crystal  space group  functional  result
vanadium(V) fluoride (VF5)  P2_12_12_1  r2SCAN+rVV10  number of 3d electrons per vanadium atom in filled states 2.6; centroid of the occupied V 3d PDOS (E_VBM = 0) -3.33 eV; number of 2p electrons per fluorine atom in filled states 5.4; centroid of the occupied F 2p PDOS (E_VBM = 0) -1.75 eV
Pb4SiO4Br4  P2_1/c  r²SCAN  number of 2p electrons per oxygen atom in filled states 5.0; centroid of the occupied O 2p PDOS (E_VBM = 0) -2.61 eV; number of 4p electrons per bromine atom in filled states 5.4; centroid of the occupied Br 4p PDOS (E_VBM = 0) -1.22 eV
GaSc4N2S  P-6m2  r²SCAN  number of 3d electrons per scandium atom in filled states 1.6; barycentre of the filled part of the Sc 3d band referenced to the Fermi energy -2.91 eV; number of 4s electrons per gallium atom in filled states 1.3; barycentre of the filled part of the Ga 4s band referenced to the Fermi energy -5.67 eV; number of 4p electrons per gallium atom in filled states 2.3; barycentre of the filled part of the Ga 4p band referenced to the Fermi energy -1.77 eV
MgCu2GeTe4  I-42m  r2SCAN+rVV10  number of 3d electrons per copper atom in filled states 9.8; centroid of the occupied Cu 3d PDOS (E_VBM = 0) -2.35 eV; number of 4s electrons per germanium atom in filled states 1.5; centroid of the occupied Ge 4s PDOS (E_VBM = 0) -9.67 eV; number of 4p electrons per germanium atom in filled states 2.4; number of 5s electrons per tellurium atom in filled states 1.8
Rb2Sb2OF10  P2_1/c  r²SCAN  number of 4p electrons per rubidium atom in filled states 6.0; centroid of the occupied Rb 4p PDOS (E_VBM = 0) -6.79 eV; number of 5s electrons per antimony atom in filled states 0.6; centroid of the occupied Sb 5s PDOS (E_VBM = 0) -7.45 eV; number of 5p electrons per antimony atom in filled states 0.9; centroid of the occupied Sb 5p PDOS (E_VBM = 0) -4.20 eV
Ni3GaGe3  R-3  r²SCAN  number of 3d electrons per nickel atom in filled states 8.9; barycentre of the filled part of the Ni 3d band referenced to the Fermi energy -2.60 eV; number of 4s electrons per gallium atom in filled states 1.2; barycentre of the filled part of the Ga 4s band referenced to the Fermi energy -7.52 eV; number of 4p electrons per gallium atom in filled states 2.2; barycentre of the filled part of the Ga 4p band referenced to the Fermi energy -4.97 eV
In2Au6Sb  P-3m1  r²SCAN  number of 5d electrons per gold atom in filled states 9.7; barycentre of the filled part of the Au 5d band referenced to the Fermi energy -4.60 eV; number of 5s electrons per indium atom in filled states 1.4; barycentre of the filled part of the In 5s band referenced to the Fermi energy -5.67 eV; number of 5p electrons per indium atom in filled states 2.1; barycentre of the filled part of the In 5p band referenced to the Fermi energy -3.82 eV
Rh3HfMg2  P-3m1  r²SCAN  number of 5d electrons per hafnium atom in filled states 2.9; barycentre of the filled part of the Hf 5d band referenced to the Fermi energy -2.99 eV; number of 4d electrons per rhodium atom in filled states 8.6; barycentre of the filled part of the Rh 4d band referenced to the Fermi energy -2.42 eV
Zr2CuGa3  Fmmm  r²SCAN  number of 4p electrons per gallium atom in filled states 2.4; barycentre of the filled part of the Ga 4p band referenced to the Fermi energy -3.33 eV
In9Co2La  P6/mmm  r²SCAN  number of 5d electrons per lanthanum atom in filled states 1.9; barycentre of the filled part of the La 5d band referenced to the Fermi energy -2.07 eV; number of 4f electrons per lanthanum atom in filled states 0.2; barycentre of the filled part of the La 4f band referenced to the Fermi energy -1.16 eV; number of 3d electrons per cobalt atom in filled states 8.0; barycentre of the filled part of the Co 3d band referenced to the Fermi energy -1.77 eV
InCuPtY  F-43m  r²SCAN  number of 4d electrons per yttrium atom in filled states 2.3; barycentre of the filled part of the Y 4d band referenced to the Fermi energy -2.80 eV; number of 5d electrons per platinum atom in filled states 9.0; barycentre of the filled part of the Pt 5d band referenced to the Fermi energy -3.28 eV; number of 3d electrons per copper atom in filled states 9.7; barycentre of the filled part of the Cu 3d band referenced to the Fermi energy -3.01 eV
Ni4MgP2  P4_2/mnm  r²SCAN  number of 3d electrons per nickel atom in filled states 8.9; barycentre of the filled part of the Ni 3d band referenced to the Fermi energy -2.39 eV; number of 3p electrons per phosphorus atom in filled states 4.0; barycentre of the filled part of the P 3p band referenced to the Fermi energy -5.45 eV
Ba2Ag3BiSb4  P-4m2  r2SCAN+rVV10  number of 5p electrons per barium atom in filled states 6.0; barycentre of the filled part of the Ba 5p band referenced to the Fermi energy -14.39 eV; number of 4d electrons per silver atom in filled states 9.8; barycentre of the filled part of the Ag 4d band referenced to the Fermi energy -5.12 eV; number of 6s electrons per bismuth atom in filled states 1.9; barycentre of the filled part of the Bi 6s band referenced to the Fermi energy -11.43 eV
CuMg4La  P-62m  r²SCAN  number of 5d electrons per lanthanum atom in filled states 3.1; barycentre of the filled part of the La 5d band referenced to the Fermi energy -1.23 eV; number of 4f electrons per lanthanum atom in filled states 0.1; barycentre of the filled part of the La 4f band referenced to the Fermi energy -1.04 eV; number of 3d electrons per copper atom in filled states 9.8; barycentre of the filled part of the Cu 3d band referenced to the Fermi energy -2.97 eV
GaCo2Er6  Immm  r²SCAN  number of 4p electrons per gallium atom in filled states 2.6; barycentre of the filled part of the Ga 4p band referenced to the Fermi energy -1.73 eV
MgSr2BaSi2O8  P-3m1  r²SCAN  number of 5p electrons per barium atom in filled states 5.9; centroid of the occupied Ba 5p PDOS (E_VBM = 0) -10.24 eV; number of 3p electrons per silicon atom in filled states 0.9; centroid of the occupied Si 3p PDOS (E_VBM = 0) -3.54 eV; number of 2p electrons per oxygen atom in filled states 5.3; centroid of the occupied O 2p PDOS (E_VBM = 0) -2.06 eV